Relaxed structures from a DFT study of CH3 adsorbed on Si-terminated tetragonal WSi2(112) precovered with 18.5 W per nm²

They can include metastable forms and reference structures, such as a clean host or a free molecule. Learned potentials proposed many of the starting structures, and made any amorphous part.

A slab (CH3Si60W47), relaxed in rev-vdW-DF2 with the first 48 atoms held:
111
Lattice="12.8777 0 0 -3.2607 9.6582 0 0 0 27.5" pbc="T T F"
Si 3.079 3.092 6
Si 9.518 3.092 6
Si -0.154 6.311 6
Si 6.285 6.311 6
Si 3.051 9.531 6
Si 9.49 9.531 6
Si 5.51 2.3 6.67
Si 11.949 2.3 6.67
Si 2.276 5.519 6.67
Si 8.715 5.519 6.67
Si -0.957 8.739 6.67
Si 5.482 8.739 6.67
W 1.479 1.485 7.322
W 7.918 1.485 7.322
W 4.685 4.705 7.322
W 11.124 4.705 7.322
W 1.451 7.924 7.322
W 7.89 7.924 7.322
Si 3.887 0.671 7.973
Si 10.326 0.671 7.973
Si 0.654 3.89 7.973
Si 7.093 3.89 7.973
Si 3.86 7.109 7.973
Si 10.299 7.109 7.973
Si 3.085 3.098 8.643
Si 9.524 3.098 8.643
Si -0.148 6.317 8.643
Si 6.29 6.317 8.643
Si 3.057 9.537 8.643
Si 9.496 9.537 8.643
W 5.493 2.283 9.294
W 11.932 2.283 9.294
W 2.26 5.503 9.294
W 8.699 5.503 9.294
W -0.973 8.722 9.294
W 5.465 8.722 9.294
Si 1.462 1.468 9.946
Si 7.901 1.468 9.946
Si 4.668 4.688 9.946
Si 11.107 4.688 9.946
Si 1.435 7.907 9.946
Si 7.874 7.907 9.946
Si 3.893 0.676 10.616
Si 10.332 0.676 10.616
Si 0.66 3.896 10.616
Si 7.099 3.896 10.616
Si 3.866 7.115 10.616
Si 10.304 7.115 10.616
W 3.072 3.082 11.305
W 9.506 3.078 11.272
W -0.156 6.305 11.297
W 6.269 6.311 11.273
W 3.051 9.517 11.309
W 9.476 9.534 11.304
Si 5.501 2.284 11.915
Si 8.714 5.524 11.87
Si -0.974 8.727 11.949
Si 11.91 2.274 11.966
Si 2.246 5.479 11.968
Si 5.445 8.704 11.955
Si 11.108 4.693 12.54
Si 1.459 1.491 12.615
Si 7.918 1.46 12.619
Si 4.681 4.697 12.583
Si 1.46 7.917 12.58
Si 7.88 7.918 12.574
W 3.92 0.67 13.204
W 7.119 3.942 13.16
W 10.297 7.146 13.218
W 10.312 0.676 13.286
W 0.65 3.894 13.279
W 3.854 7.079 13.276
Si -0.142 6.272 13.902
Si 6.263 6.323 13.939
Si 9.445 9.544 13.937
Si 9.464 3.017 13.974
Si 3.085 3.083 13.974
Si 3.065 9.492 14.015
Si 8.666 5.63 14.389
Si 5.811 2.347 14.541
Si 5.429 8.613 14.649
Si 11.857 2.333 14.741
Si -0.892 8.875 14.678
Si 2.163 5.424 14.773
W 10.972 4.73 15.079
W 1.399 1.58 15.218
W 4.864 4.647 15.199
W 7.853 7.879 15.208
W 1.467 7.958 15.177
W 7.969 1.296 15.395
W 3.951 1.277 15.89
W 7.787 3.843 16.002
W 10.478 0.609 16.103
W 3.794 6.872 16.217
W 0.404 3.982 16.279
W -0.923 6.826 16.307
W -2.828 8.971 16.426
W 6.557 6.133 16.718
W 3.061 3.761 16.795
W 9.236 6.15 16.761
W 2.915 9.555 16.815
W 10.266 3.061 16.863
W 5.745 2.61 17.115
W 5.412 8.554 17.13
W 1.414 6.179 17.239
W -0.328 1.643 17.342
W -0.185 9.029 17.254
C 4.079 3.514 18.726
H 5.064 2.967 18.997
H 4.233 4.512 19.165
H 3.371 2.942 19.352

A slab (CH3Si60W47), relaxed in rev-vdW-DF2 with the first 48 atoms held:
111
Lattice="12.8777 0 0 -3.2607 9.6582 0 0 0 27.5" pbc="T T F"
Si 3.079 3.092 6
Si 9.518 3.092 6
Si -0.154 6.311 6
Si 6.285 6.311 6
Si 3.051 9.531 6
Si 9.49 9.531 6
Si 5.51 2.3 6.67
Si 11.949 2.3 6.67
Si 2.276 5.519 6.67
Si 8.715 5.519 6.67
Si -0.957 8.739 6.67
Si 5.482 8.739 6.67
W 1.479 1.485 7.322
W 7.918 1.485 7.322
W 4.685 4.705 7.322
W 11.124 4.705 7.322
W 1.451 7.924 7.322
W 7.89 7.924 7.322
Si 3.887 0.671 7.973
Si 10.326 0.671 7.973
Si 0.654 3.89 7.973
Si 7.093 3.89 7.973
Si 3.86 7.109 7.973
Si 10.299 7.109 7.973
Si 3.085 3.098 8.643
Si 9.524 3.098 8.643
Si -0.148 6.317 8.643
Si 6.29 6.317 8.643
Si 3.057 9.537 8.643
Si 9.496 9.537 8.643
W 5.493 2.283 9.294
W 11.932 2.283 9.294
W 2.26 5.503 9.294
W 8.699 5.503 9.294
W -0.973 8.722 9.294
W 5.465 8.722 9.294
Si 1.462 1.468 9.946
Si 7.901 1.468 9.946
Si 4.668 4.688 9.946
Si 11.107 4.688 9.946
Si 1.435 7.907 9.946
Si 7.874 7.907 9.946
Si 3.893 0.676 10.616
Si 10.332 0.676 10.616
Si 0.66 3.896 10.616
Si 7.099 3.896 10.616
Si 3.866 7.115 10.616
Si 10.304 7.115 10.616
W 3.071 3.08 11.299
W 9.507 3.082 11.269
W -0.154 6.31 11.302
W 6.265 6.31 11.28
W 3.051 9.519 11.299
W 9.478 9.53 11.311
Si 5.496 2.286 11.911
Si 8.703 5.523 11.867
Si -0.969 8.735 11.949
Si 5.449 8.702 11.945
Si 11.916 2.273 11.956
Si 2.255 5.479 11.965
Si 11.11 4.7 12.526
Si 1.464 1.491 12.615
Si 7.918 1.458 12.605
Si 4.674 4.688 12.601
Si 1.459 7.926 12.579
Si 7.872 7.914 12.582
W 3.927 0.676 13.227
W 7.105 3.933 13.17
W 10.302 7.154 13.225
W 10.317 0.677 13.264
W 0.655 3.895 13.264
W 3.851 7.081 13.274
Si 9.468 3.027 13.927
Si -0.118 6.267 13.899
Si 3.063 3.087 13.978
Si 6.232 6.296 13.976
Si 3.083 9.498 13.975
Si 9.434 9.529 13.951
Si 8.655 5.665 14.368
Si 5.75 2.3 14.524
Si 5.422 8.62 14.628
Si 11.855 2.365 14.709
Si -0.915 8.903 14.653
Si 2.192 5.438 14.777
W 10.952 4.737 15.055
W 1.381 1.579 15.225
W 7.823 7.864 15.243
W 1.465 8.025 15.187
W 7.984 1.332 15.342
W 4.828 4.6 15.255
W 3.894 1.419 16.025
W 7.893 3.898 15.983
W 10.501 0.639 16.058
W 0.399 4.051 16.229
W -1.033 6.865 16.198
W 3.769 6.907 16.25
W -2.841 9.002 16.472
W 2.97 9.64 16.743
W 2.877 4.006 16.843
W 6.506 6.098 16.759
W 9.176 6.182 16.783
W 10.316 3.07 16.869
W 5.843 2.683 17.051
W 5.451 8.612 17.087
W -0.3 1.729 17.325
W 1.393 6.466 17.332
W -0.219 8.963 17.299
C 0.933 7.721 19.087
H 0.287 8.67 19.253
H 1.882 8.027 19.559
H 0.41 7.007 19.753

A slab (CH3Si60W47), relaxed in rev-vdW-DF2 with the first 48 atoms held:
111
Lattice="12.8777 0 0 -3.2607 9.6582 0 0 0 27.5" pbc="T T F"
Si 3.079 3.092 6
Si 9.518 3.092 6
Si -0.154 6.311 6
Si 6.285 6.311 6
Si 3.051 9.531 6
Si 9.49 9.531 6
Si 5.51 2.3 6.67
Si 11.949 2.3 6.67
Si 2.276 5.519 6.67
Si 8.715 5.519 6.67
Si -0.957 8.739 6.67
Si 5.482 8.739 6.67
W 1.479 1.485 7.322
W 7.918 1.485 7.322
W 4.685 4.705 7.322
W 11.124 4.705 7.322
W 1.451 7.924 7.322
W 7.89 7.924 7.322
Si 3.887 0.671 7.973
Si 10.326 0.671 7.973
Si 0.654 3.89 7.973
Si 7.093 3.89 7.973
Si 3.86 7.109 7.973
Si 10.299 7.109 7.973
Si 3.085 3.098 8.643
Si 9.524 3.098 8.643
Si -0.148 6.317 8.643
Si 6.29 6.317 8.643
Si 3.057 9.537 8.643
Si 9.496 9.537 8.643
W 5.493 2.283 9.294
W 11.932 2.283 9.294
W 2.26 5.503 9.294
W 8.699 5.503 9.294
W -0.973 8.722 9.294
W 5.465 8.722 9.294
Si 1.462 1.468 9.946
Si 7.901 1.468 9.946
Si 4.668 4.688 9.946
Si 11.107 4.688 9.946
Si 1.435 7.907 9.946
Si 7.874 7.907 9.946
Si 3.893 0.676 10.616
Si 10.332 0.676 10.616
Si 0.66 3.896 10.616
Si 7.099 3.896 10.616
Si 3.866 7.115 10.616
Si 10.304 7.115 10.616
W 3.071 3.084 11.306
W 9.507 3.078 11.272
W -0.155 6.309 11.303
W 6.265 6.309 11.281
W 3.053 9.515 11.304
W 9.476 9.533 11.304
Si 5.499 2.284 11.909
Si 8.71 5.524 11.865
Si -0.969 8.734 11.942
Si 5.445 8.699 11.95
Si 11.913 2.276 11.957
Si 2.249 5.482 11.964
Si 11.108 4.696 12.538
Si 1.459 1.495 12.609
Si 7.919 1.455 12.61
Si 4.682 4.689 12.599
Si 1.459 7.923 12.587
Si 7.877 7.914 12.577
W 3.924 0.673 13.219
W 7.113 3.935 13.164
W 10.305 7.151 13.212
W 10.314 0.676 13.276
W 0.648 3.901 13.272
W 3.849 7.075 13.282
Si 9.463 3.022 13.942
Si -0.14 6.274 13.907
Si 9.436 9.534 13.936
Si 3.075 3.089 13.963
Si 6.248 6.304 13.967
Si 3.076 9.491 14.002
Si 8.668 5.654 14.371
Si 5.782 2.316 14.513
Si 5.437 8.622 14.633
Si -0.931 8.881 14.647
Si 11.835 2.323 14.718
Si 2.17 5.446 14.772
W 10.958 4.736 15.08
W 1.388 1.578 15.2
W 4.854 4.627 15.244
W 7.847 7.869 15.223
W 1.423 8.041 15.204
W 7.977 1.308 15.37
W 3.912 1.436 15.964
W 7.894 3.879 15.993
W 10.481 0.608 16.095
W 0.37 3.992 16.208
W 3.77 6.909 16.185
W -0.915 6.832 16.293
W -2.808 8.97 16.435
W 6.538 6.104 16.731
W 2.88 3.889 16.826
W 9.225 6.17 16.77
W 2.923 9.569 16.811
W 10.309 3.057 16.878
W 5.884 2.595 17.049
W 5.434 8.544 17.108
W -0.147 9.031 17.229
W -0.312 1.654 17.314
W 1.505 6.162 17.329
C 2.714 4.705 18.876
H 2.124 5.621 19.249
H 3.724 4.927 19.25
H 2.264 3.885 19.462

A slab (CH3Si60W47), relaxed in rev-vdW-DF2 with the first 48 atoms held:
111
Lattice="12.8777 0 0 -3.2607 9.6582 0 0 0 27.5" pbc="T T F"
Si 3.079 3.092 6
Si 9.518 3.092 6
Si -0.154 6.311 6
Si 6.285 6.311 6
Si 3.051 9.531 6
Si 9.49 9.531 6
Si 5.51 2.3 6.67
Si 11.949 2.3 6.67
Si 2.276 5.519 6.67
Si 8.715 5.519 6.67
Si -0.957 8.739 6.67
Si 5.482 8.739 6.67
W 1.479 1.485 7.322
W 7.918 1.485 7.322
W 4.685 4.705 7.322
W 11.124 4.705 7.322
W 1.451 7.924 7.322
W 7.89 7.924 7.322
Si 3.887 0.671 7.973
Si 10.326 0.671 7.973
Si 0.654 3.89 7.973
Si 7.093 3.89 7.973
Si 3.86 7.109 7.973
Si 10.299 7.109 7.973
Si 3.085 3.098 8.643
Si 9.524 3.098 8.643
Si -0.148 6.317 8.643
Si 6.29 6.317 8.643
Si 3.057 9.537 8.643
Si 9.496 9.537 8.643
W 5.493 2.283 9.294
W 11.932 2.283 9.294
W 2.26 5.503 9.294
W 8.699 5.503 9.294
W -0.973 8.722 9.294
W 5.465 8.722 9.294
Si 1.462 1.468 9.946
Si 7.901 1.468 9.946
Si 4.668 4.688 9.946
Si 11.107 4.688 9.946
Si 1.435 7.907 9.946
Si 7.874 7.907 9.946
Si 3.893 0.676 10.616
Si 10.332 0.676 10.616
Si 0.66 3.896 10.616
Si 7.099 3.896 10.616
Si 3.866 7.115 10.616
Si 10.304 7.115 10.616
W 3.069 3.081 11.295
W 9.51 3.079 11.289
W -0.154 6.306 11.304
W 6.268 6.307 11.277
W 3.052 9.516 11.309
W 9.476 9.535 11.305
Si 5.498 2.28 11.912
Si 8.71 5.524 11.865
Si -0.971 8.734 11.944
Si 5.447 8.699 11.949
Si 11.916 2.275 11.958
Si 2.25 5.482 11.963
Si 11.106 4.706 12.544
Si 1.458 1.488 12.615
Si 7.922 1.455 12.615
Si 4.677 4.689 12.586
Si 1.46 7.921 12.587
Si 7.875 7.914 12.578
W 3.922 0.666 13.211
W 7.118 3.929 13.165
W 10.3 7.152 13.216
W 10.312 0.675 13.265
W 0.651 3.905 13.281
W 3.851 7.077 13.277
Si -0.139 6.29 13.911
Si 9.432 9.523 13.946
Si 9.466 3.03 13.989
Si 3.063 3.084 13.966
Si 6.255 6.3 13.957
Si 3.074 9.495 14.002
Si 8.691 5.62 14.369
Si 5.784 2.326 14.529
Si 5.422 8.613 14.633
Si 11.868 2.355 14.714
Si -0.908 8.87 14.665
Si 2.188 5.43 14.771
W 11 4.748 15.095
W 1.384 1.555 15.221
W 4.836 4.634 15.205
W 7.846 7.835 15.231
W 1.46 8.016 15.207
W 7.971 1.315 15.372
W 3.913 1.397 15.937
W 10.506 0.583 16.023
W 7.758 3.873 15.982
W 0.446 3.988 16.215
W 3.781 6.885 16.233
W -0.897 6.847 16.318
W -2.825 8.998 16.445
W 2.973 3.856 16.795
W 6.509 6.113 16.756
W 9.203 6.145 16.75
W 2.926 9.571 16.806
W 10.217 3.006 16.86
W 5.803 2.633 17.084
W 5.439 8.584 17.099
W -0.397 1.685 17.349
W 1.467 6.194 17.276
W -0.207 9.082 17.25
C 11.033 2.937 18.916
H 11.977 2.407 19.293
H 11.2 3.97 19.258
H 10.231 2.477 19.521

A slab (CH3Si60W47), relaxed in rev-vdW-DF2 with the first 48 atoms held:
111
Lattice="12.8777 0 0 -3.2607 9.6582 0 0 0 27.5" pbc="T T F"
Si 3.079 3.092 6
Si 9.518 3.092 6
Si -0.154 6.311 6
Si 6.285 6.311 6
Si 3.051 9.531 6
Si 9.49 9.531 6
Si 5.51 2.3 6.67
Si 11.949 2.3 6.67
Si 2.276 5.519 6.67
Si 8.715 5.519 6.67
Si -0.957 8.739 6.67
Si 5.482 8.739 6.67
W 1.479 1.485 7.322
W 7.918 1.485 7.322
W 4.685 4.705 7.322
W 11.124 4.705 7.322
W 1.451 7.924 7.322
W 7.89 7.924 7.322
Si 3.887 0.671 7.973
Si 10.326 0.671 7.973
Si 0.654 3.89 7.973
Si 7.093 3.89 7.973
Si 3.86 7.109 7.973
Si 10.299 7.109 7.973
Si 3.085 3.098 8.643
Si 9.524 3.098 8.643
Si -0.148 6.317 8.643
Si 6.29 6.317 8.643
Si 3.057 9.537 8.643
Si 9.496 9.537 8.643
W 5.493 2.283 9.294
W 11.932 2.283 9.294
W 2.26 5.503 9.294
W 8.699 5.503 9.294
W -0.973 8.722 9.294
W 5.465 8.722 9.294
Si 1.462 1.468 9.946
Si 7.901 1.468 9.946
Si 4.668 4.688 9.946
Si 11.107 4.688 9.946
Si 1.435 7.907 9.946
Si 7.874 7.907 9.946
Si 3.893 0.676 10.616
Si 10.332 0.676 10.616
Si 0.66 3.896 10.616
Si 7.099 3.896 10.616
Si 3.866 7.115 10.616
Si 10.304 7.115 10.616
W 3.071 3.082 11.297
W 9.508 3.082 11.271
W -0.154 6.309 11.304
W 6.265 6.309 11.282
W 3.054 9.516 11.299
W 9.476 9.533 11.307
Si 5.5 2.281 11.918
Si 8.707 5.524 11.866
Si -0.968 8.732 11.942
Si 5.447 8.702 11.95
Si 11.913 2.278 11.958
Si 2.254 5.483 11.96
Si 11.106 4.703 12.541
Si 1.461 1.49 12.611
Si 7.92 1.461 12.607
Si 4.681 4.685 12.599
Si 1.459 7.923 12.583
Si 7.871 7.915 12.578
W 3.925 0.664 13.207
W 7.111 3.931 13.168
W 10.302 7.152 13.22
W 10.312 0.685 13.273
W 0.654 3.901 13.264
W 3.849 7.08 13.278
Si 9.468 3.04 13.939
Si 3.064 3.086 13.943
Si -0.128 6.273 13.908
Si 9.434 9.539 13.937
Si 6.229 6.293 13.983
Si 3.083 9.494 13.983
Si 8.659 5.654 14.368
Si 5.789 2.293 14.528
Si 5.429 8.624 14.636
Si 11.835 2.35 14.717
Si -0.899 8.899 14.651
Si 2.199 5.405 14.777
W 10.964 4.755 15.092
W 1.378 1.578 15.212
W 4.841 4.58 15.25
W 7.837 7.873 15.214
W 1.47 8.019 15.199
W 7.991 1.329 15.362
W 3.905 1.534 15.975
W 7.88 3.876 15.994
W 10.499 0.614 16.091
W 0.412 4.005 16.223
W 3.783 6.904 16.218
W -0.904 6.876 16.286
W -2.82 8.991 16.425
W 6.54 6.13 16.722
W 9.241 6.193 16.747
W 2.913 9.648 16.755
W 10.334 3.052 16.877
W 2.897 3.957 16.862
W 5.414 8.596 17.112
W 5.891 2.695 17.208
W -0.201 9.117 17.213
W -0.292 1.681 17.347
W 1.496 6.229 17.293
C 5.725 3.18 19.263
H 5.751 4.264 19.473
H 6.64 2.738 19.711
H 4.849 2.737 19.764

A slab (Si60W47), relaxed in rev-vdW-DF2 with the first 48 atoms held:
107
Lattice="12.8777 0 0 -3.2607 9.6582 0 0 0 27.5" pbc="T T F"
Si 3.079 3.092 6
Si 9.518 3.092 6
Si -0.154 6.311 6
Si 6.285 6.311 6
Si 3.051 9.531 6
Si 9.49 9.531 6
Si 5.51 2.3 6.67
Si 11.949 2.3 6.67
Si 2.276 5.519 6.67
Si 8.715 5.519 6.67
Si -0.957 8.739 6.67
Si 5.482 8.739 6.67
W 1.479 1.485 7.322
W 7.918 1.485 7.322
W 4.685 4.705 7.322
W 11.124 4.705 7.322
W 1.451 7.924 7.322
W 7.89 7.924 7.322
Si 3.887 0.671 7.973
Si 10.326 0.671 7.973
Si 0.654 3.89 7.973
Si 7.093 3.89 7.973
Si 3.86 7.109 7.973
Si 10.299 7.109 7.973
Si 3.085 3.098 8.643
Si 9.524 3.098 8.643
Si -0.148 6.317 8.643
Si 6.29 6.317 8.643
Si 3.057 9.537 8.643
Si 9.496 9.537 8.643
W 5.493 2.283 9.294
W 11.932 2.283 9.294
W 2.26 5.503 9.294
W 8.699 5.503 9.294
W -0.973 8.722 9.294
W 5.465 8.722 9.294
Si 1.462 1.468 9.946
Si 7.901 1.468 9.946
Si 4.668 4.688 9.946
Si 11.107 4.688 9.946
Si 1.435 7.907 9.946
Si 7.874 7.907 9.946
Si 3.893 0.676 10.616
Si 10.332 0.676 10.616
Si 0.66 3.896 10.616
Si 7.099 3.896 10.616
Si 3.866 7.115 10.616
Si 10.304 7.115 10.616
W 3.073 3.08 11.296
W 9.505 3.078 11.271
W -0.156 6.311 11.294
W 6.27 6.31 11.28
W 3.05 9.519 11.306
W 9.477 9.53 11.305
Si 5.495 2.281 11.918
Si 8.708 5.519 11.873
Si 11.91 2.271 11.96
Si 2.253 5.48 11.962
Si -0.974 8.731 11.956
Si 5.446 8.705 11.953
Si 11.108 4.694 12.522
Si 1.465 1.494 12.602
Si 7.914 1.459 12.618
Si 4.678 4.693 12.586
Si 1.462 7.922 12.573
Si 7.879 7.916 12.584
W 3.92 0.675 13.235
W 7.115 3.929 13.173
W 10.303 7.144 13.224
W 10.312 0.676 13.28
W 0.651 3.901 13.257
W 3.854 7.082 13.275
Si -0.126 6.279 13.89
Si 9.444 9.54 13.939
Si 9.457 3.011 13.982
Si 3.077 3.083 13.992
Si 6.262 6.326 13.951
Si 3.065 9.495 14.008
Si 8.665 5.645 14.389
Si 5.728 2.319 14.542
Si 11.856 2.334 14.718
Si 5.426 8.624 14.65
Si -0.903 8.885 14.705
Si 2.18 5.439 14.754
W 10.988 4.733 15.048
W 1.378 1.593 15.189
W 4.856 4.656 15.2
W 7.851 7.887 15.238
W 1.459 7.969 15.173
W 7.946 1.315 15.385
W 3.906 1.222 16
W 7.74 3.871 15.983
W 10.467 0.633 16.09
W 0.424 4.008 16.219
W 3.792 6.877 16.239
W -0.976 6.815 16.265
W -2.824 9.016 16.451
W 2.95 3.837 16.732
W 10.22 3.102 16.83
W 6.528 6.133 16.751
W 9.202 6.123 16.768
W 2.898 9.551 16.818
W 5.73 2.636 17.057
W 5.42 8.594 17.123
W -0.336 1.685 17.308
W 1.463 6.273 17.25
W -0.108 8.896 17.331
